Cl-decorated Σ5 (310)[001] symmetric tilt GB in face-centred cubic Cu, boundary loaded with 1.24 solute atoms per nm² | RPBE (remark: the same calculation in r2SCAN missed its lab check) | impurity segregation energy at its preferred segregation site, relative to its preferred site in bulk copper (negative if bound) -1.06 eV